Computed values

An ultrathin sheet of ordered MoS1.5Se0.5 (+1% in-plane biaxial strain) was studied in vdW-DF-cx, where its conduction-band effective mass equals 0.48 m₀.
ordered GaP0.6As0.4 (R3m) ((0001)-plane biaxial strain: +1.2%) was studied in PW91, where its conduction-band effective mass equals 0.06 m₀.
CSiO4 (F-43m) was studied in PBE+rVV10L, where its conduction-band effective mass equals 0.64 m₀.
LuNbO4 (lutetium orthoniobate) (P-4m2) was studied in DFT (PBEsol) (remark: doubtful), where its conduction-band effective mass equals 0.58 m₀.